Experimentally, CaTe (Fm-3m) has a formation enthalpy of -65 kcal/mol (NaCl type, 298 K).
Q: What does HSEsol give for rock salt calcium telluride?
A: The heat of formation is -1.9 eV per atom.

Q: What does r2SCAN meta-GGA give for a Cd interstitial defect (Cd(i)) in Ti3SiN in No. 63 (remark: with the framework broken)?
A: The single-atom cadmium binding energy in the host is -7.15 eV.

Q: What does BEEF-vdW, on RPBE's structures give for the (110) facet of Nd-Pt-Zn compound NdPt2Zn9 in No. 141 (slab: large)?
A: The adsorption energy ΔE_Cl calculated with the BEEF-vdW functional is -1.98 eV, the adsorption energy ΔE_ads of OH calculated with the BEEF-vdW functional is -1.21 eV and the ΔΔE_ads(Cl − OH) from DFT with BEEF-vdW is -0.768 eV.

Task: estimate the DD-RSH-CAM, as a correction to r2SCAN+rVV10 result for the (10-10) surface of wurtzite MgSe in P63mc (atoms: as cut).
Answer: DD-RSH-CAM ionization potential 6.24 eV and electron affinity χ calculated with DD-RSH-CAM 1.49 eV

Task: estimate the r2SCAN meta-GGA result for the (10-1) surface of La2Pt4B in P21/m.
Answer: vacuum work function 2.2 eV

Q: What does r2SCAN+rVV10, without spin-orbit coupling, at 300 K give for the magnesium titanium nitride MgTiN2 in No. 166?
A: The DOS effective mass of electrons mde is 1.28 mₑ and the DOS effective mass md* for holes is 0.99 mₑ.

Experiment gives MgBr2 (P-3m1) a band gap of 8.2 eV.
Q: What does r2SCAN+rVV10 give for MgBr2 in R-3m?
A: The calculated band gap Eg is 5.2 eV.

Q: What does r2SCAN+rVV10 give for Ba3Sc2O6 in I4/mmm?
A: The DOS effective mass of electrons mde is 2.05 mₑ, the DOS effective mass md* for holes is 2.70 mₑ, the minimum energy separation to the next conduction band for states near the CBM is 2.21 eV, the m*e along the lightest axis is 0.73 mₑ, the energy separation between the CBM and the opposite-spin conduction band edge is 0.00 eV and the CB to CB+1 separation ΔE at the CBM k-point is 2.30 eV.

Task: estimate the r2SCAN+DMFT at 600 K with J = 1 eV and a fixed double counting, paramagnetic result for the Mn-Fe-Al compound MnFeAl in No. 129 (j: 1.0, double counting: fixed, kelvin: 600).
Answer: PM-state E_gap (DMFT) 0.0 eV and maximum instantaneous local moment along a single axis (DMFT) 3.53 μ_B

Q: What does r2SCAN meta-GGA give for the Sc-Pt compound ScPt7 in No. 225?
A: The modulus of rigidity (G) is 71 GPa and the E-modulus is 195 GPa.

Task: estimate the RPBE result for the (0001) facet of manganese palladium germanide MnPdGe in No. 189.
Answer: H adsorption energy (RPBE) -0.22 eV

Task: estimate the r2SCAN meta-GGA result for the (201) surface of V3B2 in P4/mbm.
Answer: vacuum work function 4.5 eV